Crystal & Space group & Theory & Result \\
\hline
Ni3As2Se2 & C2/m & r2SCAN & plasma frequency 4.19 eV; rms Fermi velocity 4.37 ×10⁵ m/s; resistivity times mean free path 13.4 ×10⁻¹⁶ Ω m²; lowest plasma frequency 3.14 eV; highest plasma frequency 4.86 eV; resistivity times mean free path along best axis 10.4 ×10⁻¹⁶ Ω m² \\
UCaLi2F8 & I-4 & HSE06 & sizes of the largest moments within atomic spheres (U) 1.70 μB \\